Calculated properties

| Compound | Space group | System | Theory | Remark | Result | experimental value |
|---|---|---|---|---|---|---|
| HfZr2S6 | P-3m1 | neutral O interstitial, 36-atom cell | HSE06@PBE | - | calculated widest gap near the Fermi level 1.616 eV; calculated gap between filled and empty levels 1.616 eV | - |
| ClIn2PPd3 | R3m | - | r2SCAN meta-GGA | - | density of states within about 0.4 eV of the Fermi level 0.367 states/eV per atom | - |
| Fe2N3V | P3m1 | C_i× center, 24 atoms per supercell | DFT (PBEsol) | doubtful | density of states within about 0.4 eV of the Fermi level 0.594 states/eV per atom | - |
| TaNi3 | Pmmn | (001) surface, 13.5 Å film | DFT (PBEsol) | - | work function 4.47 eV | - |
| RhCoPtAl3 | Immm | - | DFT (PBEsol) | doubtful: a reported test of magnetic order or of stability may not show what is said of it | lattice constant a 4.034 Å; lattice constant b 6.426 Å; lattice constant c 12.07 Å | - |
| TaMoN2 | P-3m1 | (10-10) surface, 7.5 Å film | SevenNet-l3i5 (machine-learned potential) | - | surface energy 1.29 J/m² | - |
| alpha-CsCl | Pm-3m | - | DFT (PBEsol) | - | longitudinal speed of sound in a polycrystal 2.815 km/s; transverse speed of sound in a polycrystal 1.614 km/s; elastic Debye temperature 165.5 K | longitudinal speed of sound = 2.809 km/s (CsCl type, 298 K, Hill average from single-crystal constants, ultrasonic pulse), transverse speed of sound = 1.576 km/s (CsCl type, 293 K, Hill average from single-crystal constants, ultrasonic pulse), Debye temperature = 161.3 K (CsCl type, 286 K, from elastic constants, Hill average from single-crystal constants) |
| alpha-SnO | P4/nmm | sheet, 4 layers | PBE+D3(BJ) | - | cleavage energy 0.57 J/m² | - |
| ordered InP0.8Sb0.2(11-20) surface | R3m | 4.2 Å thick | vdW-DF-cx | - | ionization potential 5.20 eV | - |
| Al2As9Ga4In6N3 | P3m1 | - | DFT (PBEsol) | - | calculated band gap 0.00 eV | - |
| AlGaMgO4(11-20) surface | R3m | 4.8 Å thick | SCAN | - | calculated band gap 3.20 eV | - |
| CuTi2(001) surface | I4/mmm | 21.2 Å thick | WC | doubtful: it includes the strain energy of another functional's geometry | surface energy 2.77 J/m² | - |